formula  case  functional  remark  result
amorphous HfO<sub>2</sub> sandwiched between TiN(001) electrodes with 5.2 additional O atoms/nm²  Ti atom (bonded to 5 N at 1.97 to 2.14 Å; 2.3 Å from the defect's centre; in the electrode's outer plane) at an O vacancy (2.1 Å into the amorphous HfO2 from the electrode's outer plane) in a stack  LAK ΔSCF on r²SCAN geometries  atoms' shifts narrowly missed their lab check; one small model of the interface; the stack has a lower, rebuilt form; includes a wider rearrangement of the stack; atoms move off their sites  Ti 2p3/2 CEBE (zero at E<sub>F</sub>, scale calibrated to one measured line) 455.34 eV; Ti 2p core-level shift relative to the mean binding energy inside the defect-free electrode 0.41 eV
clean C54-TiSi<sub>2</sub>(001) slab  surface Ti atom (bonded to H and 8 Si, and to C and Al of the adsorbate; 0.1 Å above the adsorbate-free surface's top heavy atom) beside intact adsorbed AlMe2(OiPr), 0.64 nm⁻² coverage  PBEsol ΔSCF on r²SCAN+rVV10 geometries  its lab check passed, but had no case like this; the thin slab distorts; the surface is metastable, as it has a lower form; its calibration, in a metal, may not carry over; a bond of the surface opens  titanium 2p3/2 electron binding energy below the Fermi level after calibration against a single experimental peak 453.99 eV
clean (100) surface of TiN  surface Ti atom (bonded to 5 N, and to P of the adsorbate; 0.1 Å below the adsorbate-free surface's top heavy atom) beside intact adsorbed PH3, 0.86 nm⁻² coverage  r²SCAN ΔSCF on r²SCAN+rVV10 geometries  its lab check passed, but had no case like this; its calibration, in a metal, may not carry over  titanium 2p3/2 electron binding energy below the Fermi level after calibration against a single experimental peak 454.74 eV
gaseous titanium tetraiodide (TiI4)  Ti atom (bonded to 4 I), isolated molecular species  RPBE ΔSCF on r²SCAN+rVV10 geometries  its calibration, in a metal, may not carry over; less sure for a transition metal in a compound  E<sub>B</sub>(Ti 2p3/2) (E<sub>vac</sub> = 0, calibrated to one experimental line) 462.77 eV